At the TASK level, an atomically thin sheet of Hf$_2$SnSe$_6$ in No. 162 (1 layer) shows an ionization energy of 6.2 eV.

According to hybrid DFT (HSE06), the (110) surface of BaAg2SiSe2Te2 in Fmm2 (3.6 Å film) has an ionization energy of 5.8 eV.

At the AM05 level, the ordered In$_{0.5}$Ga$_{0.5}$As (100) surface in No. 115 (10.4 Å film) shows an ionization energy of 4.7 eV.

According to HSEsol, an atomically thin sheet of LaHI$_2$ has an ionization energy of 7.1 eV.